With r2SCAN with semicore states, we obtain for an O atom (bonded to 1 In and 2 Ga at 1.83 to 2.19 Å) in amorphous InGaZnO4 of low density (4.75 g/cm³) (defect-free, quenched sample 8) (remark: such values missed their lab check; a learned potential made the glass) a ¹⁷O C_Q of 5.31 MHz.

Calculations on Ni at the In position in bixbyite In2O3 [Ia-3] (ground-state configuration in each charge state) with HSE06 hybrid DFT (remark: the supercell may bias an open shell's anisotropy; not checked against measurements) yield a change in formation energy per unit tensile biaxial strain in the (001) plane for charge state -1 with the Fermi level at the valence band maximum of 52 meV/%, a rate of change of the formation energy with uniaxial-stress tensile strain along [110], q = -1, Fermi energy at the valence band edge, lowest value over orientations of 14 meV/% and a max. dE_f/dε over orientations (uniaxial stress ∥ [110], tensile ε > 0, q = -1, EF = E_VBM) of 21 meV/%.

Calculations on absorbed moisture (a single H2O, molecular or as two -OH groups) in amorphous indium-gallium-zinc oxide with a metal atom ratio of 3:2:1 (at a site beside a void where it rests at charge 0 as two hydroxyls, with O bonded to In at 2.11 Å, In at 2.14 Å, and O bonded to Zn at 1.99 Å, In at 2.06 Å) with HSE06 hybrid DFT (remark: a learned potential made the glass; not checked against measurements, and a related check on crystals missed; one site in one model) yield an E_2OH − E_molecule of -0.35 eV.

Calculations on Re at the Zr position in monoclinic ZrO2 (spin state with total moment 0 μB for defect charge -3 and 1 μB for defect charge -4, metastable form of the defect at charge -3) with DD-r2SCAN (remark: one charge is never the lowest (negative U); a lower electronic state was found) yield a trap level Et − Ev (-4/-3) of 4.49 eV and a trap depth Ec − Et (-4/-3) of 1.52 eV.

Calculations on an H atom (of a hydroxyl; nearest O at 0.981 and 1.85 Å; its O has Zn at 1.99 Å (which has 4 O), Ga at 2.10 Å (5 O)) at interstitial H (charge -1; as a hydroxyl; nearest metals Zn at 2.3 Å, Ga at 2.4 Å, Ga at 2.4 Å, In at 2.8 Å and In at 3.2 Å) in amorphous In-Ga-Zn-O (In:Ga:Zn = 1:3:2) with r2SCAN meta-GGA (remark: such values missed their lab check, which had only other elements; a learned potential made the glass; metals trap two of the electrons, and in HSE06 such forms are almost never as stable as charge +1; includes a lasting rearrangement of the glass) yield a ²H NMR quadrupolar coupling parameter C_Q of 0.242 MHz and an asymmetry parameter of the nuclear quadrupole interaction of 0.08.

Calculations on a parallel bilayer of MoSe2 in AbA BcB stacking (at -2% biaxial strain, sites lettered from the bottom, anions in capitals) with r2SCAN+rVV10 (remark: not checked against measurements) yield a perpendicular distance between facing atomic planes of neighbouring layers of 3.302 Å, a potential step (top vacuum minus bottom vacuum) of -40.8 mV, a rigid-layer shear mode frequency of 15.7 cm^-1, a LB mode frequency (rigid-layer approximation) of 27.9 cm^-1, an energy difference between the two topmost valence bands at K of 44 meV and an average electrostatic potential at the top-layer atoms relative to the bottom-layer atoms of -38.7 mV.

With a collision-limit estimate on ωB97M(2)//PBE0-D3(BJ), we obtain for the gas-phase reaction Pt(dmp)2 → Pt(dmp) + dmp (dmp: 3-dimethylaminopropyl) (remark: not checked against measurements) a log10 of an upper bound on the high-pressure rate constant in s⁻¹ at 200 °C of -26.3, a log10 of an upper bound on the high-pressure rate constant in s⁻¹ at 300 °C of -17.7 and a log10 of an upper bound on the high-pressure rate constant in s⁻¹ at 400 °C of -11.6.

With r2SCAN meta-GGA, we obtain for HfSb [Cmcm] (structure optimized with r2SCAN, axes chosen so that c > b > a) a ⟨vF⟩ of 2.96 ×10⁵ m/s.

Calculations on C2F3I⁻(g) → CF2CI⁻(g) + F(g) (parent molecule: trifluoroiodoethylene) with ωB97M-V//ωB97X-D3(BJ) (remark: not checked against measurements) yield a fragmentation energy at 0 K of 3.30 eV.

Calculations on MeOH adsorbed on dried amorphous SiO2, with strained, exposed Si and 1.4 free OH per nm² (adsorbed without dissociation, 0.69/nm²) with r2SCAN+rVV10 (remark: one small patch, and a learned potential made the glass; the surface is metastable, as it has a lower form) yield a surface distortion energy of 0.80 eV, an E_def(adsorbate) of 0.08 eV, an interaction energy (E_int) of the distorted fragments, adsorbate and surface of -2.20 eV, an E_ads,nl (nonlocal dispersion part of the adsorption energy) of -0.17 eV, a ΔZPVE upon adsorption of 0.10 eV and a harmonic wavenumber of the highest-frequency adsorbate mode of 3664 cm^-1.

Calculations on the Ti(OH)3-OTi(OH)3 + 2 HF reaction (aqueous, Ti-O cleavage, TiO2 cluster model) (via initial addition of the incoming ligand to the metal, 1 M etchant as a preformed complex, 3 added explicit waters) with r2SCAN-D4/SMD//B3LYP-D4 (remark: this method missed its lab check; includes the metal's uptake of water; the metal may hold too few waters; forms with a further bridge, which can be much lower, were left out) yield a ΔG(separated reactants → reactant complex) at 25 °C of -6.6 kJ/mol, a first transition-state free energy referenced to the reactants at infinite separation (titanium–fluorine bond formation, 25 °C) of 13.8 kJ/mol, a ΔG of the first intermediate (bond unbroken, new non-aqua ligand on the metal) vs. separated reactants at 25 °C of 3.0 kJ/mol, a Gibbs free energy change from the isolated reactants to the second transition state (involving 2 H transfers) at 25 °C of 2.9 kJ/mol, a second-intermediate free energy referenced to the free reactants (bond not yet broken, entering group other than water bonded to the metal, 25 °C) of -36.7 kJ/mol and a TS3 free energy relative to infinitely separated reactants (Ti–F bond-forming step with 2 H transfers, T = 25 °C) of -11.0 kJ/mol.

Calculations on randomly distributed N interstitials in Al [Fm-3m] (12.0 defects per 100 lattice sites) with GGA-PBEsol yield a crystal density of 2.75 g/cm3 and a ΔV/V0 vs. the defect-free crystal with equal site count (uncertainty ≥ 0.5 percentage points) of 6.7 %.

Calculations on the reaction B-O + H2 → B-H + H-O of one molecule with one B-O bond in Si28B6P4O75 glass (a borophosphosilicate with Si, B and P in the atomic proportions 14:3:2) (unreacted molecule beside a typical bond of length 1.35 Å, where the B under attack has 3 O neighbors and the departing O has 1 B and 1 Si, at 149° to the bond) with r2SCAN+rVV10 (remark: the glass is a bond-switching model) yield a distance of the departing oxygen atom from the attacked boron atom of 1.35 Å, a B–H distance (attacked atom to the molecule's attacking atom) of 3.02 Å, an interatomic distance between the reacting molecule's attacking H and the migrating H of 0.75 Å and a r(leaving O···transferred H) of 2.90 Å.

Calculations on Ti-alloyed polar Pca2₁ HfO2 with Ti on 18.8% of cation sites (fully relaxed, one Hf26Ti6O64 special quasirandom structure (SQS), single-domain, x_1 along the long axis and x_3 along P, with P referenced to fluorite) with r2SCAN meta-GGA (remark: not checked against measurements) yield an e31 of -5.87 C/m², an e32 of -3.33 C/m², an e15 of -1.11 C/m² and an e24 of 0.45 C/m².

With rev-vdW-DF2//r2SCAN+rVV10, we obtain for the reaction [C5H4N]* + RuCp2 → C5H5* + [C5H4N]Ru(C5H5)* (RuCp2 = bis(cyclopentadienyl)ruthenium) at a full inhibitor layer of pyridine (bound by pyridine → C5H4N* + ½ H2; 4.5 per nm²), less one molecule per cell, on bare TiN(100) (1.78 nm² cell) (remark: not checked against measurements; a structure isn't fully relaxed; from a constrained structure, not a true saddle) a ΔETS (vs. separated reactants) of 6.18 eV and a transition-state energy relative to the adsorbed state of 6.68 eV.

Calculations on the reaction CH2N* → CH2* + N* on Si-terminated MnP-type RhSi(011) (axes b < a < c) with r2SCAN+rVV10//rev-vdW-DF2 (remark: the same calculation in rev-vdW-DF2 missed its lab check) yield an energy barrier for the surface reaction from the adsorbed initial state of 2.04 eV.

With r2SCAN + Landauer transport, we obtain for the asymmetric 43.2° grain boundary (5 -8 4)/(-10 -2 1) (Σ35) in bcc W (remark: this method missed its lab check) an area-specific resistance of 1.49 fΩ m², a mean electron reflection probability for incidence from the (5 -8 4) grain of 54.9 %, a mean electron reflection probability for incidence from the (-10 -2 1) grain of 57.2 % and an area-normalised Landauer conductance, G/A of 0.3763 ×10¹⁵ S/m².

Calculations on Ga migration by the vacancy mechanism in TiSi2 [Fddd] (on Si's site, paired with a vacancy of Si, axes a < b < c) with PBEsol on r2SCAN geometries (remark: the same calculation in r2SCAN missed its lab check) yield an extrinsic diffusion activation energy (fixed vacancy concentration) of 0.61 eV.

With r2SCAN meta-GGA, we obtain for Cl substituting for Si at the coincidence interface of tetragonal MoSi2(110) with Ti(0001) (1 solute per 0.71 nm², 4:9 surface unit cell match, twist angle 0.1°, Ti strain 2.8% and 2.5%) (remark: not checked against measurements; an idealized interface, with no sites tried inside the Ti; a lower structure may exist; a lower, rearranged form isn't counted; the conductor would break within itself first) a free surface segregation energy, bulk MoSi2 substitutional site → MoSi2 fracture surface (negative when surface-bound) of -4.98 eV.

Calculations on Ru substitutional at the Pt site of freestanding single-layer 1T-PtS2 with rev-vdW-DF2 (remark: such values missed their lab check) yield a trap level Et − Ev (0/+1) of 0.03 eV, a trap depth Ec − Et (0/+1) of 1.73 eV, a Fermi-level position of the +1/0 charge-state transition, with the vacuum level as zero of -6.53 eV, a trap level Et − Ev (-1/0) of 1.12 eV, a trap depth Ec − Et (-1/0) of 0.64 eV and a Fermi-level position of the 0/-1 charge-state transition, with the vacuum level as zero of -5.44 eV.

With rev-vdW-DF2, we obtain for a coherent epitaxial Al film on Au(110) (remark: the same calculation in r2SCAN+rVV10 missed its lab check on wetting; includes a change of the substrate itself; a form with a torn or sheared substrate is lower) an energy per atom to add ML 1, referenced to strain-free bulk metal (negative if wetting) of -0.80 eV, a ΔEf (ML 2) per atom vs. unstrained bulk metal of 0.13 eV, a Δγ = (EML/sub − E_sub − N E_bulk)/A of -1.06 J/m², an Eb per atom at 1 ML vs. free atoms (positive = bound) of 4.15 eV and a first-monolayer subsurface energy relative to the surface overlayer, per atom (negative if burial is favoured) of -0.11 eV.

Calculations on the gas-phase dissociative electron attachment e⁻ + Zn(tBu)2 → Zn(tBu)⁻ + tBu with PBE0-D3(BJ)//ωB97X-D3(BJ) (remark: not checked against measurements) yield a 0 K thermochemical threshold energy of 1.37 eV.

With ωB97M-V/SMD//B3LYP-D4, we obtain for Si nitride Si-N bond cleavage by OH⁻ (Si(NH2)(OH)2-N(SiH3)2 cluster, aqueous phase) (associative attack at 1 molar etchant, with 3 more water molecules included explicitly) (remark: this method missed its lab check) a ΔG(separated reactants → reactant complex) at 25 °C of -4.7 kJ/mol, a Gibbs energy of activation for TS1 measured from the separated reactants (Si-O formation and H transfer, 25 °C) of 41.7 kJ/mol, a Gibbs free energy of the first intermediate (adduct) relative to the separated reactants at 25 °C of 17.5 kJ/mol, a ΔG(separated reactants → TS2) at 25 °C (H transfer) of 36.3 kJ/mol, a G(INT2, adduct) − G(separated reactants) at 25 °C of 20.7 kJ/mol and a Gibbs free energy of the third intermediate (adduct) relative to the separated reactants at 25 °C of -0.6 kJ/mol.

With HSE06-D3(BJ)//r2SCAN+rVV10, we obtain for the etch step (*Ge)(*GeCl)(*Si)SiCl + HCl(g) → (*GeCl)(*Si)SiCl2 + *GeH (HCl breaking the Si-Ge back bond) on Si0.5Ge0.5(100)-(2×1), with one Cl on each dimer atom (1.22 nm² cell) (remark: r2SCAN+rVV10 missed its lab check on barriers; one random arrangement of the alloy) an intrinsic barrier from the adsorbed state of 1.69 eV, an apparent activation barrier relative to the separated reactants of 1.51 eV, an Eb,rev of 1.23 eV and an overall energy barrier (largest energy rise from any state to any later state) of 1.69 eV.

With HSE06 on r2SCAN+rVV10 geometries, we obtain for zb-AlN:In with In on 16.7% of cation sites (stress-free, Al40In8N48 SQS supercell, one configuration) (remark: not checked against measurements) a VBM relative to wurtzite, aligned at the anions of 0.00 eV and a CBM relative to wurtzite CBM (aligned at the anions) of -0.25 eV.

Calculations on the second transition state in the aqueous cleavage of the Si-O bond of Si(OH)3-OB(OH)3⁻ (a cluster model of borosilicate glass) by HF2⁻ (3 further explicit waters, etchant at 1 mol/L, associative path; at this point: Si-O breaks and 2 H transfers) with B3LYP-D4/C-PCM (remark: continuum solvation is poor at so high a charge) yield a distance between the central Si and the leaving O of 1.872 Å and a magnitude of the unstable-mode frequency of 926 cm^-1.

With GGA-PBEsol, we obtain for anatase-type TiO2 with Ti-site co-doping by 1 Zn and 2 Ta per 8 formula units (lowest-energy ordering found, mechanically free, monoclinic Cm, ideal anatase axes chosen so that a ≤ b) (remark: not checked against measurements) a length of lattice vector a of 3.789 Å, a unit-cell dimension b of 3.804 Å, a unit-cell dimension c of 9.865 Å, a cell volume divided by the number of formula units of 35.55 Å^3 and a largest deviation of α, β or γ from 90° of 0.1 deg.

Calculations on Ti5Si3 [P63/mcm] (stoichiometric composition) with r2SCAN + transition-state theory with r2SCAN vibrations (remark: this method missed its lab check on diffusion in compounds; uses lower magnetic states in which it wasn't relaxed; a lower path may exist) yield a local Arrhenius slope −kB ∂ln D/∂(1/T) at 300 °C for net-transport, non-tracer D of Si along c of 4.13 eV, a log₁₀(Dc / cm² s⁻¹) for net Si transport at 100 °C (non-tracer) of -55.2, a log₁₀(Dc / cm² s⁻¹) for net Si transport at 300 °C (non-tracer) of -35.7, a log₁₀(Dc / cm² s⁻¹) for net Si transport at 400 °C (non-tracer) of -30.3, a D0,c(Si), net-transport diffusivity, not tracer of 4 cm²/s and an activation volume for net-transport (non-tracer) diffusion of Si along the c axis of 0.27 atomic volumes.

Calculations on Pd (single atom) / free-standing pristine 1L 1T-PtS2 with r2SCAN+rVV10 (remark: this method missed its lab check) yield an Eb at the lowest-energy site, relative to the free atom (positive = bound) of 2.71 eV, a saddle-point energy for permeation relative to the free atom of 0.81 eV, an energy change on moving one Pd atom from the bulk to its most stable site of 1.73 eV and a transition-state energy for passing through the sheet, relative to bulk Pd of 5.25 eV.

With a mean-field microkinetic model on RPBE//rev-vdW-DF2 (worse than guessing on published processes), we obtain for MoCl4/SiH2I2 thermal ALD of MoSi2 (MoCl4 dosed first) on Si-terminated t-MoSi2(112) (t = tetragonal) (doses: 10 Pa for 2 s then 100 Pa for 10 s, with 5 s purges) (remark: this model missed its lab check; some by-products' volatility is assumed; etching; that may be false, as this functional puts deposition too far uphill; etching may be this functional's error) a net Mo GPC at 400 °C of -0.23 atoms/nm² and a net Si GPC at 400 °C of -0.46 atoms/nm².

Calculations on the gas-phase dissociative ionization e⁻ + HfCl2(NMe2)2 → HfCl(NMe2)2⁺ + Cl + 2 e⁻ with PBE0-D3(BJ)//ωB97X-D3(BJ) (remark: not checked against measurements) yield a 0 K thermochemical threshold energy of 11.38 eV.

With transition-state theory on r2SCAN+rVV10, we obtain for the reaction [C2H3O2]* + MoCp2H2 → H* + [C2H3O2]MoH(C5H5)2* (MoCp2H2 = bis(cyclopentadienyl)dihydridomolybdenum) at a full inhibitor layer of acetic acid (bound by AcOH + OH* → C2H3O2* + H2O; 5.4 per nm²) on amorphous Al2O3 surface with an OH density of 7.2 nm⁻² (1.11 nm² supercell, gas pressure 10 Pa) (remark: not checked against measurements; a higher saddle may lie on the way; an unconfirmed saddle; one patch of a glass that a learned potential made; other bonds change too; the reference layer relaxed to a lower form; the slab has a lower form; with estimated vibrations) an Arrhenius Ea of the reaction from the adsorbed state at 250 °C of 3.39 eV, a log10(A / s⁻¹) for the reaction from the adsorbed state at 250 °C of 12.3, a log k (base 10, k in s⁻¹) for the surface reaction from the adsorbed state at 250 °C of -20.3, a common logarithm of the rate coefficient for the reverse process (per second) at 250 °C of -1.7 and a log₁₀ of the forward reaction rate per surface site (s⁻¹) at 250 °C, back reaction ignored of -28.1.